formula	space group	functional	cell length a [Å]	lattice parameter c [Å]
HfPdNiAl	P6_3mc	r²SCAN	4.160	8.298